DFT results

Task: estimate the DFT (PBEsol) result for the polar Pca2₁ phase of Hf$_{0.75}$Zr$_{0.25}$O$_{2}$ with 3.12 cat.% Ca and compensating vacancies on 1.56% of O sites (stress-free, one SQS (Hf$_{23}$Zr$_{8}$CaO$_{63}$), homogeneous switching, polar layers become spacers and spacers become polar) (remark: the same calculation in r2SCAN+rVV10 missed its lab check; another path to the same state is lower; real films switch at far lower fields).
Answer: forward-switching intrinsic E$_{c}$, from the steepest gradient of the energy–polarization path 16.7 MV/cm and ideal coercive field from the steepest point of the switching energy profile, backward 14.9 MV/cm

Task: estimate the r²SCAN+rVV10 result for the polar Pca2₁ phase of Hf$_{0.5}$Zr$_{0.5}$O$_{2}$ with 6.25 cat.% Mg and compensating vacancies on 3.12% of O sites (uniform switching with polar-spacer interchange, (111) film, ε$_{biax}$ = 0%, one quasirandom Hf$_{15}$Zr$_{15}$Mg$_{2}$O$_{62}$ cell) (remark: this method missed its lab check; real films switch at far lower fields).
Answer: forward-switching intrinsic E$_{c}$, from the steepest gradient of the energy–polarization path 9.5 MV/cm and ideal coercive field from the steepest point of the switching energy profile, backward 4.6 MV/cm

Q: What does r2SCAN meta-GGA give for polar orthorhombic (Pca21) HfO2 with Tm on 12.5% of the cation sites and compensating vacancies on 3.12% of the O sites (stress-free, one quasi-random Hf28Tm4O62 cell, uniform polarization reversal with oxygen crossing the cation planes, through Pbcm) (remark: the same calculation in r2SCAN+rVV10 missed its lab check; real films switch at far lower fields)?
A: The forward-switching intrinsic E$_{c}$, from the steepest gradient of the energy–polarization path is 24.8 MV/cm and the ideal coercive field from the steepest point of the switching energy profile, backward is 31.1 MV/cm.

Q: What does r²SCAN+rVV10 give for wurtzite-type GaN with beryllium substituted on 12.5% and tin on 12.5% of the cation sites (no applied stress, one quasirandom Ga$_{36}$Be$_{6}$Sn$_{6}$N$_{48}$ supercell, single-domain homogeneous reversal by way of the h-BN-type structure) (remark: this method missed its lab check; real films switch at far lower fields)?
A: The forward-switching intrinsic E$_{c}$, from the steepest gradient of the energy–polarization path is 32.7 MV/cm and the ideal coercive field from the steepest point of the switching energy profile, backward is 32.9 MV/cm.

Task: estimate the DFT (PBEsol) result for polar orthorhombic ZrO$_{2}$ with Ti substituting for 12.5% of the cations ((111) film, 0% biaxial strain, Zr$_{28}$Ti$_{4}$O$_{64}$ SQS cell, homogeneous polarization switching via the tetragonal phase) (remark: the same calculation in r2SCAN+rVV10 missed its lab check; real films switch at far lower fields).
Answer: forward-switching intrinsic E$_{c}$, from the steepest gradient of the energy–polarization path 8.2 MV/cm and ideal coercive field from the steepest point of the switching energy profile, backward 10.5 MV/cm

Task: estimate the DFT-LDA result for Se-for-anion substituted Pca21 HfO$_{2}$, 1.56% of the anion sites (mechanically free, Hf$_{32}$O$_{63}$Se cell, homogeneous polarization reversal along the pathway through the tetragonal polymorph) (remark: the same calculation in r2SCAN+rVV10 missed its lab check; the tetragonal structure is no minimum here, so the path may pass by others; real films switch at far lower fields).
Answer: forward-switching intrinsic E$_{c}$, from the steepest gradient of the energy–polarization path 17.1 MV/cm and ideal coercive field from the steepest point of the switching energy profile, backward 17.1 MV/cm

Q: What does DFT (PBEsol) give for polar orthorhombic (Pca21) ZrO2 with La on 6.25% of the cation sites and compensating vacancies on 1.56% of the O sites ((111) film at -2% biaxial strain, one quasi-random Zr30La2O63 cell, uniform polarization reversal with oxygen crossing the cation planes, through Pbcm) (remark: the same calculation in r2SCAN+rVV10 missed its lab check; real films switch at far lower fields)?
A: The forward-switching intrinsic E$_{c}$, from the steepest gradient of the energy–polarization path is 13.2 MV/cm and the ideal coercive field from the steepest point of the switching energy profile, backward is 13.2 MV/cm.

Q: What does DFT (PBEsol) give for wurtzite Al$_{0.75}$Sc$_{0.25}$N co-doped with Si on 4.17% of cation sites and C on 4.17% of anion sites (no applied stress, one quasirandom Al$_{34}$Sc$_{12}$Si$_{2}$C$_{2}$N$_{46}$ supercell, single-domain homogeneous reversal by way of the h-BN-type structure) (remark: the same calculation in r2SCAN+rVV10 missed its lab check; real films switch at far lower fields)?
A: The forward-switching intrinsic E$_{c}$, from the steepest gradient of the energy–polarization path is 13.3 MV/cm and the ideal coercive field from the steepest point of the switching energy profile, backward is 12.2 MV/cm.

Task: estimate the DFT-LDA result for polar orthorhombic (Pca21) HfO2 with N on 1.56% of the anion sites and F on 1.56% of the anion sites (stress-free, Hf32O62NF cell, uniform polarization reversal with oxygen crossing the cation planes, through Pbcm) (remark: the same calculation in r2SCAN+rVV10 missed its lab check; real films switch at far lower fields).
Answer: forward-switching intrinsic E$_{c}$, from the steepest gradient of the energy–polarization path 20.9 MV/cm and ideal coercive field from the steepest point of the switching energy profile, backward 21.5 MV/cm

Q: What does DFT (PBEsol) give for polar orthorhombic (Pca21) HfO2 with Y on 6.25% of the cation sites and compensating vacancies on 1.56% of the O sites ((001) film at 0% biaxial strain, one quasi-random Hf30Y2O63 cell, uniform polarization reversal through the tetragonal structure) (remark: the same calculation in r2SCAN+rVV10 missed its lab check; the tetragonal structure is no minimum here, so the path may pass by others; real films switch at far lower fields)?
A: The forward-switching intrinsic E$_{c}$, from the steepest gradient of the energy–polarization path is 14.1 MV/cm and the ideal coercive field from the steepest point of the switching energy profile, backward is 12.3 MV/cm.

Task: estimate the r²SCAN+rVV10 result for wurtzite-type AlN with strontium substituted on 8.33% and germanium on 8.33% of the cation sites (no applied stress, one quasirandom Al$_{40}$Sr$_{4}$Ge$_{4}$N$_{48}$ supercell, single-domain homogeneous reversal by way of the h-BN-type structure) (remark: this method missed its lab check; real films switch at far lower fields).
Answer: forward-switching intrinsic E$_{c}$, from the steepest gradient of the energy–polarization path 37.6 MV/cm and ideal coercive field from the steepest point of the switching energy profile, backward 37.5 MV/cm

Q: What does DFT (PBEsol) give for polar orthorhombic (Pca21) ZrO2 with In on 6.25% of the cation sites and compensating vacancies on 1.56% of the O sites ((001) film at +2% biaxial strain, one quasi-random Zr30In2O63 cell, uniform polarization reversal with oxygen crossing the cation planes, through Pbcm) (remark: the same calculation in r2SCAN+rVV10 missed its lab check; real films switch at far lower fields)?
A: The forward-switching intrinsic E$_{c}$, from the steepest gradient of the energy–polarization path is 16.2 MV/cm and the ideal coercive field from the steepest point of the switching energy profile, backward is 14.1 MV/cm.

Task: estimate the r²SCAN+rVV10 result for wurtzite Al$_{0.67}$Sc$_{0.33}$N co-doped with Zn on 4.17% of cation sites and O on 4.17% of anion sites (no applied stress, one quasirandom Al$_{30}$Sc$_{16}$Zn$_{2}$N$_{46}$O$_{2}$ supercell, single-domain homogeneous reversal by way of the h-BN-type structure) (remark: this method missed its lab check; real films switch at far lower fields).
Answer: forward-switching intrinsic E$_{c}$, from the steepest gradient of the energy–polarization path 12.1 MV/cm and ideal coercive field from the steepest point of the switching energy profile, backward 12.2 MV/cm

Task: estimate the DFT-LDA result for polar orthorhombic (Pca21) HfO2 with La on 3.12% of the cation sites, Y on 3.12% of the cation sites and compensating vacancies on 1.56% of the O sites (stress-free, one quasi-random Hf30LaYO63 cell, uniform polarization reversal with oxygen crossing the cation planes, through Pbcm) (remark: the same calculation in r2SCAN+rVV10 missed its lab check; real films switch at far lower fields).
Answer: forward-switching intrinsic E$_{c}$, from the steepest gradient of the energy–polarization path 18.9 MV/cm and ideal coercive field from the steepest point of the switching energy profile, backward 19.0 MV/cm

Task: estimate the DFT (PBEsol) result for wurtzite-type AlN with lithium substituted on 8.33% and hafnium on 16.7% of the cation sites (no applied stress, one quasirandom Al$_{36}$Hf$_{8}$Li$_{4}$N$_{48}$ supercell, single-domain homogeneous reversal by way of the h-BN-type structure) (remark: the same calculation in r2SCAN+rVV10 missed its lab check; real films switch at far lower fields).
Answer: forward-switching intrinsic E$_{c}$, from the steepest gradient of the energy–polarization path 10.8 MV/cm and ideal coercive field from the steepest point of the switching energy profile, backward 12.0 MV/cm